Calculated properties

Formula & Space group & measured & Functional & Remark & Formation energy [eV/atom] \\
\hline
ScZr2ZnN & P4/mmm, #123 & - & RPA@r²SCAN & - & -0.90 \\
CrFe4Ni & F-43m, #216 & - & PBEsol & doubtful & 0.12 \\
Sc2Rh4ZnGa & P4/mmm & - & WC & doubtful: it includes the strain energy of another functional's geometry & -0.88 \\
LuTa2Ru3 & P4/mmm, #123 & - & optB88-vdW & doubtful: it includes the strain energy of another functional's geometry & -0.48 \\
LiSnBi & R-3m & - & r²SCAN+D3(BJ) & doubtful: it includes the strain energy of another functional's geometry & -0.21 \\
half-Heusler HfPtGe & F-43m & - & PET-OMAD-S (machine-learned potential) & - & -1.00 \\
SrAgPtSi2 & I-4m2, #119 & - & r²SCAN+SOC & - & -0.57 \\
Pb2HgSn3S6 & C2/m, #12 & - & vdW-DF3-opt2 & doubtful: it includes the strain energy of another functional's geometry & -0.52 \\
CaAuZn3 & I4mm, #107 & - & r²SCAN+D3(BJ)-ATM & - & -0.40 \\
Ga6AlSb7 & I-4m2, #119 & - & PBEsol & - & -0.12 \\
Ta5MoN6 & Imm2, #44 & - & HSE06 & doubtful: it includes the strain energy of another functional's geometry & -1.14 \\
CuInTe2 & Pmn2_1, #31 & CuInTe2 (I-42d): formation enthalpy -107.1 kJ/mol & LDA & doubtful: it includes the strain energy of another functional's geometry & -0.16 \\
CdSnO3 & C2/m & - & r²SCAN+rVV10 & - & -1.61 \\
HgGa4P4S & R3m, #160 & - & LDA & doubtful: it includes the strain energy of another functional's geometry & -0.38 \\
InB3P3Sb & R3m, #160 & - & vdW-DF-cx & doubtful: it includes the strain energy of another functional's geometry & 0.15 \\
Au2InAg2Sb & P-4m2 & - & r²SCAN+SOC & doubtful: it includes the strain energy of another functional's geometry & -0.07 \\
Nb3Co4Zn & R-3m, #166 & - & GAM & doubtful: it includes the strain energy of another functional's geometry & 0.00 \\
TiAg2 & P4/nmm, #129 & - & SevenNet-l3i5 (machine-learned potential) & - & -0.07 \\
CdInPSe & R3m, #160 & - & LDA & - & -0.36 \\
Mg4STe2Se & Pm & - & HSE06 & - & -1.22 \\
ordered PbCdS1.5Se0.5 & R-3m, #166 & - & MS2 & doubtful: it includes the strain energy of another functional's geometry & -0.52 \\
LiCuGa2S4 & I-42m, #121 & - & PBEsol & - & -0.82 \\
PtGeTe & P2_13, #198 & - & optB88-vdW & - & -0.38 \\
ordered LaIn0.5Ga0.5 & Fm-3m, #225 & - & LDA & - & -0.53 \\